{"compound": "cadmium nitride Cd₃N₂", "space_group": "P3̄m1, No. 164", "experimental value": "Cd3N2 (Ia-3): formation enthalpy 39.8 kcal/mol (298 K)", "method": "PET-OMAD-S (machine-learned potential)", "heat of formation [eV/atom]": 0.6}
{"compound": "strontium platinum fluoride SrPtF₆", "space_group": "Fm3̄m, No. 225", "system": "ε_biax = +4.5% in the (001) plane", "method": "vdW-DF3-opt1", "calculated minimum direct band gap [eV]": 2.455}
{"compound": "monoclinic WO₃", "space_group": "P2₁/c, No. 14", "system": "ε_biax = +0.5% in the (010) plane", "experimental value": "unstrained WO3 (P21/c): electron mass 0.9 m_e (298 K, approximate value)", "method": "PBEsol", "electron band mass [mₑ]": 0.41}
{"compound": "rubidium potassium mercury antimonide RbKHgSb", "space_group": "P6₃mc, No. 186", "method": "PBEsol", "volume [Å³/atom]": 37}
{"compound": "Nb4Sn3", "space_group": "I4/mmm", "method": "PET-OMat-S (machine-learned potential)", "C44 [GPa]": 59.04, "Poisson's ratio νH in the Hill approximation": 0.296, "aggregate compressional wave velocity VP [km/s]": 4.989, "vt (polycrystal) [km/s]": 2.687, "Debye temperature derived from elastic moduli [K]": 329.5}
{"compound": "tungsten aluminum oxide WAlO₄", "space_group": "C2/m, No. 12", "system": "ε_biax = +1% in the (100) plane", "method": "r²SCAN", "remark": "doubtful", "electron band mass [mₑ]": 3.79}
{"compound": "yttrium iron boride YFeB", "space_group": "P4/nmm, No. 129", "system": "ε_biax = +3% in the (001) plane", "method": "MS1", "remark": "doubtful", "volume [Å³/atom]": 16}
{"compound": "cinnabar (HgS)", "space_group": "P3₂21, No. 154", "system": "at p = 1 GPa", "experimental value": "HgS (β, F-43m) at ambient pressure: electron mass 0.028 m_e", "method": "r²SCAN+D3(BJ)", "electron band mass [mₑ]": 0.55}
{"compound": "Zn₄MgSe₄Te", "space_group": "Imm2, No. 44", "method": "r²SCAN", "calculated minimum direct band gap [eV]": 1.727}
{"compound": "Nb4GaC2P", "space_group": "P-6m2", "system": "at 1.5 GPa", "method": "r²SCAN", "cell parameter a [angstrom]": 3.230, "c lattice constant [angstrom]": 12.37, "ρ_calc [g/cm3]": 7.371, "avg. NN distance rNN [angstrom]": 2.317, "shortest C–X distance (X in the first shell) [angstrom]": 2.180, "d_max from C to its first coordination shell [angstrom]": 2.230}
{"compound": "lead niobium oxide Pb₃Nb₂O₈", "space_group": "R3̄m, No. 166", "method": "PBEsol", "hole effective mass (harmonic mean over directions) [mₑ]": 0.871}
{"compound": "intermetallic Zr₈Cr", "space_group": "I4/mmm, No. 139", "method": "mBEEF", "remark": "doubtful: it includes the strain energy of another functional's geometry", "heat of formation [eV/atom]": 0.2}
{"compound": "barium silver oxide BaAg₂O₂", "space_group": "I4₁/amd, No. 141", "method": "rSCAN", "calculated minimum direct band gap [eV]": 2.099}
{"compound": "intermetallic Ni₂CuIn₄", "space_group": "R3̄m, No. 166", "method": "r²SCAN", "volume [Å³/atom]": 19}
{"compound": "Mg3In2Ge3", "space_group": "Immm", "system": "on the lattice of Mg3In2Sn3", "method": "r²SCAN", "remark": "doubtful: a control may not isolate what it is meant to, or may not be quite as described", "density of states N(E) averaged over approximately EF ± 0.2 eV [states/eV per atom]": 0.467}
{"compound": "tungsten gallium phosphide WGaP", "space_group": "C2, No. 5", "system": "ε_biax = +4.5% in the (001) plane", "method": "MACE-MPA-0 (machine-learned potential)", "E_strained − E_unstrained [meV atom⁻¹]": 35.96, "average in-plane stress (tensile positive) [GPa]": 8.438}
{"compound": "yttrium aluminum silicide Y₂AlSi", "space_group": "Amm2, No. 38", "method": "optB86b-vdW", "density of states N(E) averaged over approximately EF ± 0.2 eV [states/eV per atom]": 0.691, "average Fermi velocity [10⁵ m/s]": 3.045}
{"compound": "intermetallic PtNi₃Cu₃Al", "space_group": "R3m, No. 160", "method": "MACE-MPA-0 (machine-learned potential)", "remark": "without LO-TO splitting", "ω_max(Γ) [1/cm]": 327}
{"compound": "In3GaAs2Sb2", "space_group": "Pmm2", "system": "+3% biaxial strain in the (001) plane, other dimensions held", "method": "PET-OMat-S (machine-learned potential)", "E_strained − E_unstrained [meV atom⁻¹]": 15.86, "average in-plane stress (tensile positive) [GPa]": 2.518}
{"compound": "intermetallic RuGa₂", "space_group": "Fddd, No. 70", "system": "+1% equibiaxial strain in (001), other strain components zero", "method": "QSGW", "calculated minimum direct band gap [eV]": 1.588}
{"compound": "Ir3Pd5", "space_group": "Cmmm", "method": "PBEsol", "heat of formation [eV/atom]": 0.1}
{"compound": "intermetallic TaCoSn", "space_group": "P6̄2m, No. 189", "method": "LDA", "remark": "doubtful: the average over energy may be far from the value at the Fermi level itself, and can even change the other way", "density of states N(E) averaged over approximately EF ± 0.2 eV [states/eV per atom]": 0.701}
{"compound": "ZrSnS₂Se₂", "system": "sheet", "method": "LDA", "remark": "doubtful", "vacuum work function [eV]": 6.1}
{"compound": "mercury zinc sulfide HgZn₄S₅", "space_group": "I4̄, No. 82", "method": "PET-OMat-S+D3(BJ) (machine-learned potential)", "C44 [GPa]": 41.59, "Poisson's ratio νH in the Hill approximation": 0.321, "aggregate compressional wave velocity VP [km/s]": 4.690, "vt (polycrystal) [km/s]": 2.407, "Debye temperature derived from elastic moduli [K]": 293.0}
{"compound": "molybdenum iron germanide MoFe₂Ge", "space_group": "Ama2, No. 40", "method": "PBEsol", "heat of formation [eV/atom]": 0.0}
{"compound": "Y5Rh2O12", "space_group": "C2/m", "system": "at 16 GPa", "method": "PBEsol+DMFT", "calculated energy gap [eV]": 0.0}
{"compound": "GaB2NP2", "space_group": "P3m1", "system": "on the lattice of GaB2NAs2", "method": "SevenNet-0 (machine-learned potential)", "shear modulus (VRH average) [GPa]": 38.20, "Hill-averaged Young's modulus [GPa]": 93.14, "C11 [GPa]": 130.8, "C12 [GPa]": 40.45, "C13 [GPa]": 23.19, "C33 [GPa]": 80.84}
{"compound": "Ta5WCo4", "space_group": "P4/mmm", "system": "at 3 GPa", "method": "HISS", "calculated energy gap [eV]": 0.0}
{"compound": "intermetallic Mn₄Co₅", "space_group": "I4/mmm, No. 139", "system": "+3.6% uniaxial deformation along [100], cell otherwise fixed", "method": "PBEsol", "density of states N(E) averaged over approximately EF ± 0.2 eV [states/eV per atom]": 1.270, "spin polarization around the Fermi energy [%]": 23.02, "max. atomic spin moment ms [μB]": 2.556, "E_strained − E_unstrained [meV atom⁻¹]": 8.810, "σ (uniaxial, tension positive) [GPa]": 7.302}
{"compound": "hafnium copper silicide HfCuSi", "space_group": "P6₃/mmc, No. 194", "method": "r²SCAN", "ρ_calc [g/cm3]": 9.806, "avg. NN distance rNN [angstrom]": 2.478, "cell parameter a [angstrom]": 3.978, "c lattice constant [angstrom]": 6.674, "mean distance d_avg of the 3 nearest atoms from the Si site [angstrom]": 2.297}
{"compound": "hafnium vanadium sulfide Hf₂VS₆", "space_group": "R3̄, No. 148", "system": "ε_biax = -3% in the (0001) plane", "method": "rev-vdW-DF2", "cell parameter a [angstrom]": 5.881, "c lattice constant [angstrom]": 17.44, "ρ_calc [g/cm3]": 5.723, "avg. NN distance rNN [angstrom]": 2.417, "shortest V–X distance (X in the first shell) [angstrom]": 2.393, "d_max from V to its first coordination shell [angstrom]": 2.393}
{"compound": "barium bismuth iodide Ba₄BiI₅", "space_group": "Immm, No. 71", "system": "applied [010]–[001] shear of +2.25%", "method": "GW (G0W0 from r²SCAN)", "calculated energy gap [eV]": 2.5}